Mn3Sb2 in R-3m, 121Sb Mössbauer spectrum by r2SCAN => mean isomer shift against InSb 0.19 mm/s
Al3 Ga1 Ni1 Y1 in No. 63 by r2SCAN => colour CIELAB (L*) 80, colour CIELAB (a*) 1, colour CIELAB (b*) 0.00, colour CIELAB (C*) 1